compound & case & method & remark & polycrystalline bulk modulus in the Hill approximation [GPa] & shear modulus (Voigt–Reuss–Hill average) [GPa] \\
\hline
polar orthorhombic (Pca21) Hf0.5Zr0.5O2 with Gd on 6.25% of the cation sites, Ti on 3.12% of the cation sites and compensating vacancies on 1.56% of the O sites & stress-free, one quasi-random Zr15Hf14Gd2TiO63 cell & GGA-PBEsol & not checked against measurements; uncertain, as one strain is very soft & 207 & 96 \\
polar Pca2₁ phase of Hf$_{0.75}$Zr$_{0.25}$O$_2$ with 6.25 cat.% Ca and compensating vacancies on 3.12% of O sites & zero pressure, one Hf$_{23}$Zr$_7$Ca$_2$O$_{62}$ SQS & r2SCAN+rVV10 & not checked against measurements & 212 & 103 \\
scandium- and chlorine-doped tetragonal Hf$_{0.5}$Zr$_{0.5}$O$_2$ (space group P42/nmc) with Sc on 6.25% of the cation sites and Cl on 3.12% of the anion sites & zero pressure, one Hf$_{15}$Zr$_{15}$Sc$_2$O$_{62}$Cl$_2$ SQS & r2SCAN+rVV10 & not checked against measurements; the tetragonal cell is distorted, and is tetragonal only on average & 187 & 72 \\
Pca2₁ HfO$_2$ with Sr on 6.25% and W on 6.25% of the cation sites & zero pressure, one Hf$_{28}$Sr$_2$W$_2$O$_{64}$ SQS & HSE06 hybrid DFT & not checked against measurements & 177 & 99 \\
HfO$_2$ in the monoclinic P21/c phase with cation-site fractions of 6.25% Al and 6.25% Gd and a compensating O-site vacancy fraction of 3.12% & zero pressure, one Hf$_{28}$Al$_2$Gd$_2$O$_{62}$ SQS & r2SCAN+rVV10 & not checked against measurements & 182 & 79 \\
ZrO$_2$:(Y,Cl) in the polar Pca2₁ phase, 6.25% cation-site Y and 3.12% anion-site Cl & zero pressure, one Zr$_{30}$Y$_2$O$_{62}$Cl$_2$ SQS & GGA-PBEsol & not checked against measurements & 189 & 95 \\